Calculated properties

- amorphous SiO2 with one added Cu atom, charge q = +1, average of all cells: HSE06 on r2SCAN geometries (remark: the same calculation in r2SCAN missed its lab check; a learned potential made the glass) ΔE‡ for 10 Å migration from the lowest-energy site 0.61 eV
- amorphous SiO2 slab bearing 4.1 OH per square nanometer of surface, band of the symmetric C-H stretch of CH2 bonded to C and Si (one mode per cell) at the reacting site after the step O-H* + Si(nPr)(OMe)3 → O-Si(nPr)(OMe)2* + MeOH, 1.5 nm² per periodic cell: DFT (PBEsol) (remark: one small patch, and a learned potential made the glass; the product may have lower forms) average length of the stretching bonds 1.109 Å
- NH(ads) on Ru(10-11), slab cell with a surface area of 0.93 nm²: optB88-vdW//rev-vdW-DF2 (remark: at best metastable in rev-vdW-DF2; lies above a mixture of thinner and denser layers in rev-vdW-DF2) average formation energy per adsorbed species at 14.0 per square nanometre, relative to NH3 and H2 in the gas phase 0.08 eV
- the reaction Al(N(CH3)2)(CH3)2* → Al(N(CH3)2)(CH3)* + CH3* on Al/Sc-terminated Al3Sc(111): RPBE//rev-vdW-DF2 activation energy from the adsorbed reactant 0.57 eV, transition-state energy relative to the gas-phase reactant 0.17 eV
- amorphous In-Ga-Zn oxide (In:Ga:Zn = 2:1:1), Zn atom (neighbours O at 1.91, 2.02, 2.02 and 2.08 Å; nearest metal In at 3.10 Å; 2.41 Å from the defect) at interstitial H (charge +1; as a hydroxyl; nearest metals Zn at 2.4 Å, In at 2.6 Å, Zn at 2.6 Å, Ga at 2.7 Å and In at 2.8 Å): LAK ΔSCF on r2SCAN geometries (remark: not checked against measurements; a learned potential made the glass; includes a lasting rearrangement of the glass; without the cell's charged background, about 0.2 eV higher per unit of positive charge) Zn 2p XPS binding energy shift vs. the mean over Zn atoms in the defect-free film 0.30 eV
- Si substituting for Ni at the metastable form of the coincidence interface of Si-terminated NiSi2(111) with O-terminated α-quartz SiO2(0001), one antisite atom per 0.88 nm², matched at 7:4 surface cells, rotated by 19.1°, SiO2 strained by 2.4% and 2.4%: r2SCAN meta-GGA (remark: not checked against measurements; an idealized interface, with no sites tried inside the SiO2; the partner has distorted; the clean interface may be only metastable) E_seg at the most stable segregation site, relative to a substitutional site in bulk NiSi2 (negative if bound) -2.88 eV
- [Cu(C3H10N2)(H2O)]+ in water, distorted trigonal planar, singlet, ligand bound by 2 amine N; ligand, in any protonation state: 1,3-diaminopropane: B3LYP-D4/C-PCM with no outer waters harmonic wavenumber of the highest-frequency mode 3829 cm^-1
- 4H-silicon carbide (P6_3mc, no. 186), complex of a C vacancy and a C vacancy, 4H polytype, charge -2, on the C site with 4 Si at 1.89 Å, atom: C with 4 Si at 1.85 to 2.25 Å, 3.0 Å from the defect: r2SCAN meta-GGA (remark: the vacancy's electrons may be shared out unevenly) C Bader charge q (ground state) -2.56 e, change in C Bader charge relative to the perfect crystal 0.17 e
- O-elimination step cyclo[CH(O)CH2CHCHCHCH2CH2CH]* → cyclo[CH2CH2CHCHCH2CHCHCH]* + O* on an Cu(111) slab: r2SCAN+rVV10//rev-vdW-DF2 (remark: the same calculation in rev-vdW-DF2 missed its lab check) activation energy from the adsorbed reactant 0.91 eV
- [Ga(CH3N5)(OH)(H2O)4]²⁺ in aqueous solution, octahedral, singlet, ligand bound by 1 ring N, protonated at ring N; ligand, in any protonation state: 5-aminotetrazolate: B3LYP-D4/C-PCM with no outer waters harmonic wavenumber of the highest-frequency mode 3823 cm^-1
- tantalum disilicide (P6_222, no. 180), Na diffusion via vacancies, Si-site species + V_Si pair, chemical-potential range cut off by elemental precipitation or spontaneous vacancies, stability against other compounds not imposed: r2SCAN meta-GGA (remark: this method missed its lab check; diffusion in real samples may be far faster) diffusion activation energy at the equilibrium vacancy concentration under Ta-rich conditions 2.26 eV, diffusion activation energy at the equilibrium vacancy concentration under Si-rich conditions 2.95 eV
- gaseous ZnEt(OH), name: ethyl(hydroxo)zinc: binary-encounter-Bethe (BEB) theory on Hartree-Fock orbitals with an ωB97M-V threshold (remark: not checked against measurements) σ_max (total electron-impact ionization) 9.95 Å², electron ionization (EI) cross-section peak energy 84 eV
- 6-atom rhodium cluster supported on the bare (10-10) surface of wurtzite ZnO: r2SCAN+rVV10 (remark: this method missed its lab check; reactions weren't searched for, so a lower one may exist) ΔE (surface-bond-breaking vs lowest-energy intact configuration) -0.28 eV
- gaseous SF2Br, name: bromodifluorosulfur: PBE0-D3(BJ)//ωB97X-D3(BJ) IP_ad 8.12 eV
- gaseous Zr(allyl)Cl3⁺, doublet, cation of: (allyl)trichlorozirconium: ωB97X-D3(BJ) highest Cl Hirshfeld spin population 0.04
- reaction of adsorbed H2O with adsorbed O to form 2 adsorbed OH on the Al/Ni-terminated (110) surface of NiAl: rev-vdW-DF2 d(O–H) at the transition state for the bond being cleaved 1.24 Å, H-O bond length in the transition state (forming bond) 1.26 Å, rigid-slab imaginary frequency at the first-order saddle point, given as a positive number 1043 cm^-1, net Bader charge of the adsorbate at the transition state -1.64 e, ΔE_ZPE‡ for the forward reaction -0.13 eV